DFT results

Crystal; Symmetry; measured; Method; Static relative permittivity
Cs2AgF4; Cmce; -; r2SCAN and HSE06; 7
BiSb3Te6; R-3m, rhombohedral; -; r2SCAN and r2SCAN+rVV10; 130
K2B2S7; C2/c, monoclinic; -; r²SCAN; 6
RbIO2F2; Pca2_1, orthorhombic; -; r²SCAN; 6
GdBi2O4I; P4/mmm; -; r2SCAN and PBEsol; 28
CaAu2F8; P4/mcc, tetragonal; -; r²SCAN; 4
MgScO(BO3); Pnma, orthorhombic; -; r²SCAN; 11
hexagonal NiSe; P6_3/mmc, hexagonal; -; PBEsol+U; 23
elpasolite Cs2AgSbCl6; -; -; r2SCAN and r2SCAN+rVV10; 10
CaGaSbO5; C2/c; -; r²SCAN; 12
strontianite (SrCO3); Pnma, orthorhombic; static permittivity = 8.85 (strontianite, at 167 kHz); r²SCAN; 7
δ-TaON; -; -; r²SCAN; 32